MoTa7(11-20) slab in #166, 4.6 Å thick
functional: DFT-r2SCAN
work function: 4.63 eV

Pt5Zn in P4/mmm, (101) surface, 10.7 Å film
functional: vdW-DF3-opt2
work function: 5.36 eV

PtMo4Ta5(101) slab in #123, 9.5 Å thick
functional: DFT-PBEsol
work function: 3.78 eV

BaPd4Ge4 in I4/m, (001) surface, 7.2 Å film
functional: SCAN+rVV10
work function: 4.20 eV

BaNi3P2 in C2/m, (100) surface, 13.2 Å film
functional: DFT-PBEsol
work function: 3.29 eV

Ga2Zr(010) slab in #65, 6.4 Å thick
functional: DFT-PBEsol
remark: doubtful
work function: 4.08 eV

AgPSe(100) slab in #62, 6.1 Å thick
functional: DFT-PBEsol
work function: 4.55 eV

ZnPt2ScSr(100) slab in #119, 10.4 Å thick
functional: DFT-r2SCAN
work function: 3.47 eV

WSTe(001) slab in #216, 15.2 Å thick
functional: DFT-r2SCAN
work function: 4.75 eV

Cu4MnSc5(110) slab in #123, 9.0 Å thick
functional: DFT-HSE06
work function: 3.48 eV

TaCu2Al in P4mm, (110) surface, 6.0 Å film
functional: DFT-r2SCAN
work function: 4.37 eV

NiRhY4(010) slab in #15, 13.1 Å thick
functional: DFT-HSE06
work function: 2.88 eV